Calculated properties

Q: What does r2SCAN give for manganese titanium germanide (Mn2TiGe) (Fm-3m)?
A: The calculated Eg is 0.0 eV.

Q: What does r2SCAN give for indium titanium vanadium nitride (In2Ti4V2N5) (P-3m1)?
A: The D_calc is 6.51 g/cm³, the formation energy with respect to competing phases is 36 meV per atom, the cohesive energy per atom is 5.78 eV/atom and the electronic density of states at the Fermi level N(EF) is 0.29 per eV per atom.

Task: estimate the r2SCAN result for wurtzite-derived BeCN2.
Answer: electron effective mass m* 0.63 m_0

Task: estimate the r2SCAN result for palladium zinc arsenide (Pd38Zn6As) (Amm2) (remark: the magnetic order is undecided).
Answer: magnetic moment per atom 0.1 Bohr magnetons per atom

Q: What does PBEsol give for Na2Sn2(SO4)3 (I213)?
A: The formation energy from the elements is -1.6 eV/atom.

Q: What does r2SCAN give for a neutral copper-site vacancy in Cs20Li2Cu8GeNb8MoTe40 (C2)?
A: The ΔM_tot per vacancy is 0.00 Bohr magnetons.

Q: What does r2SCAN give for Ni3CdB2 (P6222)?
A: The D_calc is 8.46 g/cm³, the cohesive energy per atom is 4.77 eV/atom and the electronic density of states at the Fermi level N(EF) is 0.236 per eV per atom.

Task: estimate the r2SCAN result for AgSbO3 (silver antimonate) (Pnn2).
Answer: D_calc 6.74 g/cm³ and formation energy with respect to competing phases 49 meV per atom

Q: What does r2SCAN give for palladium titanium telluride (PdTi4Te8) (P-3m1)?
A: The formation energy with respect to competing phases is 20 meV per atom and the electronic density of states at the Fermi level N(EF) is 0.41 per eV per atom.

Q: What does r2SCAN give for potassium manganese rhodium hydride (K2MnRhH6) (Fm-3m)?
A: The maximum local moment m_max is 3.99 Bohr magnetons, the μ0M is 0.00 T, the modulus of the electron spin polarization P(EF) is 0.00 % and the energy by which FM order is favored over the best competing order is -121 meV per magnetic atom.

Task: estimate the a search for surface states (r²SCAN) result for Cu2Al2Te3Se (C2) (remark: may differ on a face or cut of like energy).
Answer: calculated portion of the bandgap spanned by surface states 0.00 eV, calculated extent of occupied surface states into the band gap 0.00 eV and calculated extent of unoccupied surface states into the band gap 0.00 eV

Q: What does r2SCAN give for the (001) surface of CsLaIr4Ge2Si2 (P4mm) (another cut)?
A: The specific surface energy is 0.5 J/m^2.